Calculated properties

With DD-PBE0 on HSE06 geometries, we obtain for the B–Al complex (B_{N}–Al_{B}) in h-BN in #194 (at the measured lattice, charge +1, spin 1/2, about Cs symmetry, nucleus: N with 3 B at 1.51 Å and 1 Al at 1.99 Å, 3.87 Å from the atom with the most spin) an isotropic ¹⁴N hfcc of 2.99 MHz, a dipolar hyperfine coupling T of ¹⁴N (A∥ = A_iso + 2T) of 0.69 MHz, a ¹⁴N nuclear quadrupole coupling constant of 0.34 MHz and a N↑ − N↓ in the atom's Voronoi cell of 0.011 electrons. With r2SCAN meta-GGA, we obtain for the S–N complex (S_{O}–N_{O}) in beta-Ga2O3 (in its lowest form at each charge) (remark: not checked against measurements) a lowest principal value of the elastic dipole tensor for q = -1, E_F = E_VBM (positive = expansive) of 14.6 eV, a middle of the three eigenvalues of the elastic dipole P, charge state q = -1, Fermi level pinned at the VBM, P > 0 for expansion of 15.4 eV and a highest elastic dipole principal value for the defect with charge -1, Fermi level at the top of the valence band (expansion positive) of 20.6 eV. Calculations on the reaction Y-O-H* + SiH3(NiPr2) → Y-O-SiH3* + HNiPr2 (next cycle's ligand exchange; following O-H* + YCp3 → O-Y(C5H5)2* + CpH and then O-Y(C5H5)2* + H2O → O-Y(C5H5)(OH)* + CpH and then O-Y(C5H5)(OH)* + H2O → O-Y(OH)2* + CpH; the grafted Y is bonded to three O and one OH of the surface) on (101)-oriented alpha-cristobalite SiO2 with a silanol number of 4.9 OH/nm2 (all single silanols) (1.63 nm² cell) with r²SCAN+rVV10 (remark: not checked against measurements; a surface group had already gained or lost an atom, unlike in the equation; the reference surface relaxed to a lower form; the starting fragment isn't quite the equation's) yield an E(pre-reaction complex) − E(surface) − E(gas-phase reactant) of -0.92 eV, a reaction energy after byproduct desorption, relative to the separated reactants of -0.95 eV, a reaction energy from isolated reactants to adsorbed products (before desorption) of -1.43 eV and a desorption energy of the gas-phase product of 0.47 eV. With PBE0-D3(BJ) on r²SCAN+rVV10 geometries, we obtain for one Ne atom in amorphous GeS2 network (at one cell's bottleneck, in a ring of 9 Ge and 9 S atoms, centred 2.63 Å from the nearest atom of the undisturbed glass, closest contact Ne to S 2.94 Å) (remark: not checked against measurements; a learned potential made the glass) an activation energy for permeation, from the gas phase to the top of the easiest path through the glass of 0.13 eV and an E_a for diffusion (highest transition state on the easiest route through the glass vs. the most stable site) of 0.19 eV. Calculations on a single Ir-for-Ru substitution in the uppermost atomic plane of Ru(0001) with rev-vdW-DF2 yield a h_Ir above the clean-surface top atomic plane of 0.03 Å, an Ir displacement from the ideal lattice site of 0.03 Å, an Ir–Ru NN distance of 2.62 Å, a Bader effective charge of Ir of -0.40 e and a maximum host-atom displacement of 0.01 Å. With DD-r²SCAN + one-dimensional multiphonon theory with HSE06 coupling, we obtain for Mg at the Hf position in ferroelectric orthorhombic HfO2 (net spin 1 μB at charge -1 and 0 μB at charge -2) (remark: one charge is never the lowest (negative U); the carrier changes its orbital on the way; from an extrapolated curve; near or past the s-wave limit, so it only shows fast capture; such values missed their lab check badly, and real capture can be far faster) a hole capture cross section by direct multiphonon emission at 300 K for the defect in charge state -2 of 5.7e-13 cm². Calculations on the reaction Al(EtCp)* → Al* + (EtCp)* on Al-terminated Ni2Al3(10-11) with harmonic transition-state theory on r²SCAN+rVV10//rev-vdW-DF2 (remark: the same calculation in rev-vdW-DF2 missed its lab check on barriers; DFT didn't follow the whole path) yield a base-10 logarithm of the forward reaction rate constant in s⁻¹ at 200 °C of 3.5, a base-10 logarithm of the forward reaction rate constant in s⁻¹ at 300 °C of 4.9, a base-10 logarithm of the forward reaction rate constant in s⁻¹ at 400 °C of 5.8, a log10(k_rev/s⁻¹) at 300 °C, per site at unit coverages of -0.5 and a log10 of the reaction probability per gas-surface collision at 300 °C of 0.0. Calculations on a near-interface V_O–N defect in the o-HfO2(100)/a-SiO2 stack (0.3 Å into the orthorhombic HfO2 from interface 1) with HSE06 hybrid DFT (remark: one site in one model; the defect moves or rebonds away from this site; this method missed its lab check) yield an isotropic HFCC (14N) of the atom with the largest spin population, charge state +3 of 28.9 MHz. With RPBE, we obtain for the Σ7 (321) symmetric tilt boundary about [-111] in CsCl-type RuAl with aluminum in place of ruthenium (1.0 solute atoms per nm²) (remark: not checked against measurements) a segregation energy from the same sort of site in bulk RuAl (negative if bound) at the most stable site of -0.45 eV. With r²SCAN+rVV10//rev-vdW-DF2, we obtain for the reaction Al(CH3CH(CH2)CH3)(EtCp)* → Al(CH3CH(CH2)CH3)* + (EtCp)* on Al-terminated NiAl(100) (remark: the same calculation in rev-vdW-DF2 missed its lab check; an adsorbate's ring lies on the surface, and has nearly left its metal; no saddle, as the path falls straight to the products; the top lies below the separated reactants or products) a top of the proposed energy profile, referenced to the adsorbed reactant of -0.03 eV. With binary-encounter-Bethe (BEB) theory on G0W0 levels//ωB97X-D3(BJ), we obtain for gaseous SnMe2Cl2 (name: dichlorodimethyltin) (remark: this method missed its lab check) a maximum total ionisation cross section by electron impact of 17.1 Å². With optB88-vdW//rev-vdW-DF2, we obtain for *CH3CH(CH3)NCHCHNC(CH3)CH3 + *O → *CH3CH(CH3)NCHCNC(CH3)CH3 + *OH on Ni(111) (remark: the same calculation in rev-vdW-DF2 missed its lab check) an energy barrier measured from the isolated adsorbed reactants of 1.07 eV.